Simulation summary

Crystal; Case; Method; Remark; Result
silver(111)/zirconia(001) (tetragonal zirconia structure) stack; -; r2SCAN+rVV10; -; interfacial distance 2.36 Å
magnesium germanium arsenide (101)/silver aluminum selenide (101), lattice match 3; -; r2SCAN+rVV10 with dielectric-dependent hybrid r2SCAN band edges; this method missed its lab check; "band offset VBM(MgGeAs2) − VBM(AgAlSe2) 0.70 eV; band offset CBM(MgGeAs2) − CBM(AgAlSe2) -0.40 eV"
film of Ta2Se(001) on strontium sulfide (100); -; r2SCAN+rVV10; -; "minimum atom–atom distance between film and substrate 3.37 Å; interfacial dipole 0.24 eV"
SrZnF4(101)/rhombohedral alumina(01-12); -; r2SCAN+rVV10 with HSE06 band edges; -; "band offset VBM(SrZnF4) − VBM(Al2O3) -2.22 eV; band offset CBM(SrZnF4) − CBM(Al2O3) -2.76 eV"
zinc telluride (001) with a barium monosilicide overlayer; -; r2SCAN with HSE06 band edges; this method failed its lab check; "Schottky barrier to the conduction band 0.63 eV; Schottky barrier to the valence band 1.33 eV"
InGaAs2(001) with an Au3In overlayer; -; DFT-r2SCAN; -; interfacial energy 0.31 J/m^2
film of lanthanum zirconate (110) on aluminum(110); -; r2SCAN+rVV10; "an idealized interface; this method failed its lab check"; "inverse interface capacitance 1/Ci (ions relaxed) 0.7 m²/F; ΔEOT (relaxed ions) 0.2 Å"
Ti on InP(110); -; DFT-r2SCAN; -; interfacial energy -2.02 J/m^2
InGaP2(001) with an yttrium monosulfide overlayer; -; r2SCAN with HSE06 band edges; this method failed its lab check; "Schottky barrier to the conduction band 0.95 eV; Schottky barrier to the valence band 0.79 eV"
gallium phosphide (110)/Ga2AsP(112) [zincblende (110)], lattice match 2; -; r2SCAN+rVV10 with HSE06 band edges; not checked against measurements; "band offset VBM(GaP) − VBM(Ga2AsP) -0.37 eV; band offset CBM(GaP) − CBM(Ga2AsP) 0.08 eV"
CaMg2Bi2(0001)/zinc aluminate (100); -; r2SCAN+rVV10 with HSE06 band edges; -; "band offset VBM(CaMg2Bi2) − VBM(ZnAl2O4) 4.52 eV; band offset CBM(CaMg2Bi2) − CBM(ZnAl2O4) -0.95 eV"
La0.6Al0.4O0.91N0.39/4H-SiC interface; -; dielectric-dependent PBE0; a learned potential made the glass; calculated electronic band gap of the insulating layer 3.859 eV
Ti2AlC on Ge(001); -; r2SCAN with HSE06 band edges; this method failed its lab check; "Schottky barrier to the conduction band 0.42 eV; Schottky barrier to the valence band 0.23 eV"
film of hafnium tritelluride (10-1) on AgScO2(01-12); -; r2SCAN+rVV10; this method failed a lab check: work of separation; W_sep 0.58 J/m^2
substitutional Sn on the Ge/Si site at the NiSi0.5Ge0.5(010)/Si0.5Ge0.5(001) interface; 1.62×10¹⁴ per cm²; DFT-r2SCAN; "an idealized interface; this method failed its lab check"; "segregation energy from bulk Si0.5Ge0.5 -0.37 eV; segregation energy from bulk NiSi0.5Ge0.5 -0.35 eV; energy change on moving the impurity from the interior of Si0.5Ge0.5 to the interior of NiSi0.5Ge0.5 -0.01 eV; ΔΦBn (doped − undoped) -0.03 eV"
film of cadmium metaarsenate (10-10) on cubic zirconia(110); -; r2SCAN+rVV10; -; "W_sep 1.43 J/m^2; minimum atom–atom distance between film and substrate 1.69 Å; interfacial dipole 2.86 eV"